r²SCAN+rVV10 run on bare TiN(100), reaction [C2H5S]* + MoCl5 → Cl* + [C2H5S]MoCl4* at a full inhibitor layer of diethyl disulfide (bound by Et2S2 → 2 C2H5S*; 2.8 per nm²), 1.78 nm² cell (remark: not checked against measurements; the top may be a constrained point on the way into the layer) finished: transition-state energy (relative to the separated reactants) = -1.09 eV
rev-vdW-DF2//r²SCAN+rVV10 run on hydroxylated monoclinic HfO2(-111) surface with 2.3 terminal and 2.3 bridging OH groups per nm², reaction O-[C3H9Si]* + HfCl4 → O-HfCl3* + [C3H9Si]Cl at a full inhibitor layer of (dimethylamino)trimethylsilane (bound by SiMe3(NMe2) + H* → SiC3H9* + C2H7N; 3.1 per nm²), less one molecule per cell,, 1.31 nm² cell (remark: not checked against measurements; the reference layer relaxed to a lower form) finished: transition-state energy (relative to the separated reactants) = -0.68 eV, activation barrier (from the adsorbed state) = 1.29 eV, reaction energy (from the separated reactants to the adsorbed products) = -1.42 eV, reaction energy (from the separated reactants to the separated products) = -1.04 eV
rev-vdW-DF2//r²SCAN+rVV10 run on clean C54-TiSi2(001) surface, reaction Ru(EtCp)(dmpd) → C14H19Ru* + H* (by C-H scission; Ru(EtCp)(dmpd) = (2,4-dimethylpentadienyl)(ethylcyclopentadienyl)ruthenium), 1.57 nm² cell (remark: r2SCAN+rVV10 missed its lab check on barriers; a higher saddle may lie on the way; the slab has a lower form) finished: transition-state energy (relative to the separated reactants) = -1.90 eV
rev-vdW-DF2//r²SCAN+rVV10 run on bare (0001) face of ruthenium, reaction CoCp2 → C10H9Co* + H* (by C-H scission; CoCp2 = bis(cyclopentadienyl)cobalt) at a full inhibitor layer of acetic acid (bound by AcOH → C2H3O2* + ½ H2; 7.6 per nm²), less one molecule per cell,, 1.57 nm² cell (remark: not checked against measurements) finished: transition-state energy (relative to the separated reactants) = 1.86 eV, activation barrier (from the adsorbed state) = 2.20 eV, shift of the transition-state energy by the inhibitor (inhibited less uninhibited surface, each at its best site) = 3.29 eV, reaction energy (from the separated reactants to the adsorbed products) = 1.73 eV
r²SCAN+rVV10 run on bare (110) face of tungsten, reaction HfCl4 → HfCl3* + Cl* at a full inhibitor layer of pinacolborane (bound by HBpin → BC6H12O2* + ½ H2; 2.7 per nm²), 1.48 nm² cell (remark: not checked against measurements; from a constrained structure, not a true saddle; the inhibitors move aside, over an unknown barrier; the top may be a constrained point on the way into the layer) finished: transition-state energy (relative to the separated reactants) = 0.38 eV, shift of the transition-state energy by the inhibitor (inhibited less uninhibited surface, each at its best site) = 3.40 eV
ωB97M-V//r²SCAN+rVV10 run on a-SiO2 (4.1 OH/nm²), reaction O-H* + Ru(EtCp)2 → O-Ru(EtCp)* + EtCpH (Ru(EtCp)2 = bis(ethylcyclopentadienyl)ruthenium) at a full inhibitor layer of (dimethylamino)dimethyl(octyl)silane (bound by SiMe2(nOct)(NMe2) + H* → SiC10H23* + C2H7N; 2.8 per nm²), 1.45 nm² cell (remark: not checked against measurements; from a constrained structure, not a true saddle; one patch of a glass that a learned potential made; the slab has a lower form) finished: transition-state energy (relative to the separated reactants) = 6.50 eV, activation barrier (from the adsorbed state) = 7.76 eV
optB88-vdW//r²SCAN+rVV10 run on NH2/NH-terminated amorphous Si3N4 (4.3 NH2/nm², 4.3 NH/nm²), reaction N-H* + HfCp(NMe2)3 → N-Hf(C5H5)(NMe2)2* + HNMe2 (HfCp(NMe2)3 = (cyclopentadienyl)tris(dimethylamido)hafnium) at a full inhibitor layer of octylphosphonic acid (bound by OctPO3H2 + NH2* → PC8H18O3* + NH3; 4.3 per nm²), less one molecule per cell,, 1.16 nm² cell (remark: not checked against measurements; from a constrained structure, not a true saddle; its edge-sharing tetrahedra may be unusually reactive; one patch of a glass that a learned potential made; the reference layer relaxed to a lower form; the slab has a lower form) finished: transition-state energy (relative to the separated reactants) = 5.69 eV, activation barrier (from the adsorbed state) = 6.66 eV, shift of the transition-state energy by the inhibitor (inhibited less uninhibited surface, each at its best site) = 6.30 eV
optB88-vdW//r²SCAN+rVV10 run on bare (111) face of copper, reaction Ta(NtBu)(NMe2)3 → Ta(NtBu)(NMe2)2* + NMe2* (Ta(NtBu)(NMe2)3 = (tert-butylimido)tris(dimethylamido)tantalum) at a full inhibitor layer of butanethiol (bound by BuSH → C4H9S* + ½ H2; 6.1 per nm²), 1.48 nm² cell (remark: not checked against measurements; a higher saddle may lie on the way; a surface atom is drawn up, over an unknown barrier; from a constrained structure, not a true saddle; includes a rearrangement of the surface) finished: transition-state energy (relative to the separated reactants) = 1.06 eV, activation barrier (from the adsorbed state) = 1.88 eV, shift of the transition-state energy by the inhibitor (inhibited less uninhibited surface, each at its best site) = 2.03 eV
rev-vdW-DF2//r²SCAN+rVV10 run on a-Al2O3 (7.2 OH/nm²), reaction SiH3Cl → SiH3* + Cl* (with one of the surface's OH pulled off it and onto the Si in the product's settled form, so that the unit has no bond to the surface), 1.11 nm² cell (remark: r2SCAN+rVV10 missed its lab check on barriers; a lower path may exist; one patch of a glass that a learned potential made; the slab has a lower form) finished: transition-state energy (relative to the separated reactants) = 0.30 eV
optB88-vdW//r²SCAN+rVV10 run on hydroxylated monoclinic ZrO2(-111) with 4.5 bridging OH nm⁻², reaction O-H* + MoO2(acac)2 → O-MoO2(acac)* + Hacac (MoO2(acac)2 = bis(acetylacetonato)dioxomolybdenum), 1.33 nm² cell (remark: r2SCAN+rVV10 missed its lab check on barriers) finished: transition-state energy (relative to the separated reactants) = -1.19 eV
optB88-vdW//r²SCAN+rVV10 run on bare NiSi(010), in the setting Pnma, whose b is the shortest axis, reaction MoO2Cl2 → MoO2Cl* + Cl* at a full inhibitor layer of butanethiol (bound by BuSH → C4H9S* + H*; 4.4 per nm²), less one molecule per cell,, 1.13 nm² cell (remark: not checked against measurements; from a constrained structure, not a true saddle; the reference layer relaxed to a lower form; the slab has a lower form; the top may be a constrained point on the way into the layer) finished: transition-state energy (relative to the separated reactants) = -0.53 eV, shift of the transition-state energy by the inhibitor (inhibited less uninhibited surface, each at its best site) = 1.29 eV
optB88-vdW//r²SCAN+rVV10 run on native-oxide model for ruthenium consisting of a disordered RuO2 layer on Ru(0001) with 3.8 OH per square nanometre, reaction [C4H9S]* + Ru(EtCp)2 → EtCp* + [C4H9S]Ru(EtCp) (Ru(EtCp)2 = bis(ethylcyclopentadienyl)ruthenium) at a full inhibitor layer of butanethiol (bound by BuSH + OH* → C4H9S* + H2O; 3.8 per nm²), less one molecule per cell,, 1.57 nm² cell (remark: not checked against measurements; from a constrained structure, not a true saddle; its electronic state is in doubt; one patch of a glass that a learned potential made; the reference layer relaxed to a lower form) finished: transition-state energy (relative to the separated reactants) = 1.70 eV, activation barrier (from the adsorbed state) = 2.85 eV
optB88-vdW//r²SCAN+rVV10 run on hydroxylated wz-ZnO(0001) slab with a bridging OH surface density of 5.6 nm⁻², reaction O-H* + MoF6 → O-MoF5* + HF (with that O pulled off the surface in the product's settled form), 1.08 nm² cell (remark: r2SCAN+rVV10 missed its lab check on barriers; the polar slab has an unscreened field; the saddle may be that of another motion) finished: transition-state energy (relative to the separated reactants) = -2.05 eV, largest barrier from a minimum on the path itself = 1.24 eV
r²SCAN+rVV10 run on bare (0001) face of cobalt, reaction Mo(PhEt)2 → C16H19Mo* + H* (by C-H scission; Mo(PhEt)2 = bis(ethylbenzene)molybdenum), 1.47 nm² cell (remark: this method missed its lab check on barriers; a higher saddle may lie on the way; a lower path may exist; a structure isn't fully relaxed) finished: transition-state energy (relative to the separated reactants) = -1.56 eV